First-principles data

Q: What does TASK give for substitutional carbon (C_O) near the interface in an amorphous Al2O3-on-InGaZn4O7 stack, both layers amorphous (a-InGaZn4O7 side of interface 1, d = 6.6 Å) (remark: one site in one model; one charge is only metastable; the glass itself may hold the carrier; includes a wider rearrangement of the stack; the same calculation in HSE06 missed its lab check)?
A: The transition level above valence band of amorphous InGaZn4O7 (+2/+1) is 2.39 eV.

Q: What does HISS give for an O vacancy decorated with NH near the interface of amorphous HfO2 on amorphous InGaZn4O7 (a-HfO2 side of interface 1, d = 0.2 Å) (remark: one site in one model; the passivant doesn't stay bonded at the defect; the defect moves or rebonds away from this site; a nearby site is lower; a lower state of another sort isn't counted; includes a wider rearrangement of the stack; the same calculation in HSE06 missed its lab check)?
A: The transition level above valence band of amorphous InGaZn4O7 (+5/+4) is 1.36 eV.